Computed values

ScSb3S6 (P21/m), Cl_S defect (site 4 of 6), 1 out of 24
functional: r²SCAN+D3(BJ)
lattice parameter along the a axis: 11.04 Å
unit-cell parameter b: 3.705 Å
average distance from the dopant site to its nearest neighbor: 2.809 Å
atomic volume change ΔΩ/Ω0: 0.495 %

Zr6In2N (Fm-3m)
functional: DFT (PBEsol)
density of states within about 0.4 eV of the Fermi energy: 0.993 states/eV per atom